{"formula": "a-SiO₂ with F at an areal density of 4.1 × 10¹⁴ cm⁻²", "case": "etch step (*O)SiF3 + NF3(g) → *ONF2 + SiF4(g) (NF3 breaking the last Si-O back bond; once the site has reacted with 2 HF), initial coordination shell of the reacting Si: 3 F at 1.56, 1.57 and 1.57 Å plus 1 O at 1.60 Å, scissile bond 1.60 Å, supercell area 1.45 nm²", "xc": "HSE06-D3(BJ)//r²SCAN+rVV10", "remark": "one edge is a state of the slab's back; one patch of a glass that a learned potential made; one site of one small amorphous model; the surface is metastable, as it has a lower form", "theoretical electronic gap of the starting thin slab model, counting surface states [eV]": 7.71, "highest occupied orbital energy of the initial slab on the absolute vacuum scale [eV]": -9.67, "lowest unoccupied orbital energy of the initial slab on the absolute vacuum scale [eV]": -1.96, "theoretical E_LUMO − E_HOMO of the reacted thin slab (surface states counted, any gas product removed) [eV]": 7.52, "E_HOMO of the reacted slab (E_vac = 0, any gas product removed) [eV]": -9.78, "E_LUMO − E_vac of the slab (after the step, any gaseous product desorbed) [eV]": -2.26}